PbHgS2 (P-6m2) by rVV10 => heat of formation -0.2 eV/atom
hexagonal NiSe (P63/mmc) by rSCAN => heat of formation -0.3 eV/atom [expt.: NiSe (phase not stated): formation enthalpy = -14.7 kcal/mol (precipitated)]
Tm2Ni3Si4 (Cmce) by GGA-PBE => heat of formation -0.7 eV/atom
MgCo3O4 (P3m1) by GGA-PBEsol (remark: not the ground state) => heat of formation -1.1 eV/atom
RbNaPb2Cl6 (P4/mmm) by SevenNet-l3i5 (machine-learned potential) => heat of formation -1.4 eV/atom
Pb2HfSnO6 (Pmm2) by MACE-MPA-0 (machine-learned potential) => heat of formation -2.1 eV/atom
Nb4BCS2 (P-3m1) by r²SCAN (remark: doubtful: it includes the strain energy of another functional's geometry) => heat of formation -0.9 eV/atom
VSiCSn (P3m1) by GGA-PBEsol => heat of formation 0.7 eV/atom